Compound	Symmetry	Method	Strongest infrared line [cm-1]	Strongest infrared line's intensity [km/mol]	Total infrared intensity [km/mol]	Highest polar longitudinal frequency [cm-1]
CaBi2O4	C2/c	DFT (r2SCAN)	287	546	5553	661
MgSe	R3m	r2SCAN+rVV10 and r2SCAN	278	332	565	346
szomolnokite (FeSO4·H2O)	-	r2SCAN+U and HSE06	3426	2115	7388	3490
CaAl2Se2S2	Cccm	DFT (r2SCAN)	378	973	2910	487
Zn3P2S8	P-4n2	DFT (r2SCAN)	539	972	4254	629
In2S3	Cm	r2SCAN+rVV10 and r2SCAN	238	444	1906	331
Rb2WO4	C2/m	DFT (r2SCAN)	830	647	2291	937
HgCdTe2	P-4m2	r2SCAN+rVV10 and r2SCAN	118	291	565	156
CuAlTeS	I212121	DFT (r2SCAN)	369	338	1203	420
Sr2Cu2SeSF2	P4mm	DFT (r2SCAN)	238	535	1981	391
Na3Li3Fe2F12 fluoride garnet	-	r2SCAN+U and HSE06	480	2196	5232	630
Cs3Fe2F9	P63/mmc	r2SCAN+U and HSE06	527	1327	2966	583
CaNb3O8	Cm	PBEsol+U	424	2420	17380	970
InGaTeSe	P3m1	r2SCAN+rVV10 and r2SCAN	174	396	549	252
AgGeF6	P-1	r2SCAN and HSE06	535	605	2277	716
C6H6CaCl2N2O	Pc	r2SCAN+rVV10 and r2SCAN	3509	847	5034	3519
FeSO4	Pnma	r2SCAN+U and HSE06	1100	1041	4175	1239
spinel Lu2MgS4	-	DFT (r2SCAN)	190	1816	3103	369
Zn2InCr3S8	R-3m	r2SCAN and HSE06	317	1803	4234	387
Ba3CrSn2O9	C2/m	r2SCAN+U and HSE06	201	3431	17158	763
Ca3Se2S	P-3m1	r2SCAN+rVV10 and r2SCAN	215	994	2108	318
CsZnBP2O8	P-1	DFT (r2SCAN)	1026	2107	9255	1233
AgB2O4	I-42d	r2SCAN and HSE06	925	1324	7072	1172
C12H14N4	P-1	r2SCAN+rVV10 and r2SCAN	3220	3458	7514	3256